First-principles data

compound & case & functional & remark & log10 of the site-normalized net reaction rate in s⁻¹ at 150 °C, with competing channels neglected & log10 of the site-normalized net reaction rate in s⁻¹ at 250 °C, with competing channels neglected & log10 of the site-normalized net reaction rate in s⁻¹ at 350 °C, with competing channels neglected \\
\hline
non-crystalline SiO$_{2}$ with 4.1 surface OH groups per square nanometer & reaction O-H* + RuCp2 → O-Ru(C5H5)* + CpH (RuCp2 = bis(cyclopentadienyl)ruthenium) at a full inhibitor layer of trimethoxy(propyl)silane (bound by Si(nPr)(OMe)3 + H* → SiC5H13O2* + CH4O; 2.8 per nm²), 1.45 nm² slab cell, gas phase at 10 Pa & transition-state theory on optB88-vdW//r2SCAN+rVV10 & not checked against measurements; from a constrained structure, not a true saddle; one patch of a glass that a learned potential made; the final products' energy is unknown; the slab has a lower form; with estimated vibrations & -58.7 & -47.6 & -40.1 \\